Computed values

LaLuV2O8 (I-4m2) was studied in r²SCAN0 (remark: doubtful: it includes the strain energy of another functional's geometry), where its energy of mixing from LaVO4 and LuVO4 in the I41/amd structure equals 29.27 meV/atom.